{"compound": "Si: the Si(001) surface with 1 As, 1 P, 1 Si and 2 H added, structure 96e2a7", "method": "r2SCAN", "energy from the start [eV]": -3.63}